baddeleyite-type hafnium(IV) oxide, substitutional vanadium impurity at the Hf site
functional: DFT-HSE06
remark: less sure for a partly filled d or f shell; the host's gap may be too narrow; this method missed its lab check
(1+/0) CTL above the VBM: 1.60 eV
(1+/0) CTL below the CBM: 4.08 eV
(0/1−) CTL above the VBM: 2.44 eV
(0/1−) CTL below the CBM: 3.25 eV
(1−/2−) CTL above the VBM: 4.66 eV
(1−/2−) CTL below the CBM: 1.03 eV